Computed values

## ZrO4Se (Pnma)
HSE06 hybrid DFT results
calculated bandgap: 5.2 eV

## potassium sodium gallium antimonide KNaGa2Sb8 (Pmn21)
r2SCAN+rVV10 results
bulk modulus B_0: 27 GPa